According to r2SCAN meta-GGA, an iron–phosphorus defect pair (FeGa–PN) in wurtzite gallium nitride (minimum-energy configuration at every charge state) (remark: not checked against measurements) has a lowest principal value of the defect elastic dipole, q = +1, Fermi energy at the valence-band maximum (expansion positive) of 8.0 eV, a middle eigenvalue of the elastic dipole tensor, charge state +1, E_F at the valence band maximum (positive for lattice expansion) of 19.9 eV and a highest principal component of the elastic dipole tensor, P_max (charge state +1, Fermi level at the valence band maximum, positive for expansion of the host) of 19.9 eV.
According to r2SCAN meta-GGA, a gallium–gallium defect pair (GaZr–GaZr) in monoclinic zirconia (space group P21/c) (minimum-energy configuration at every charge state) (remark: not checked against measurements) has a lowest eigenvalue of the elastic dipole tensor in charge state 0 (positive for lattice expansion) of -9.0 eV, an intermediate eigenvalue of the elastic dipole tensor in charge state 0 (positive for lattice expansion) of -6.4 eV and a largest principal value of the elastic dipole tensor in charge state 0 (positive for lattice expansion) of 4.1 eV.